{"formula": "La2PdO2", "sg": "#139", "xc": "DFT (PBEsol)", "elastic tensor component C13 [GPa]": 35.07, "elastic tensor component C33 [GPa]": 103.4, "elastic tensor component C44 [GPa]": 8.35, "ν_VRH": 0.341}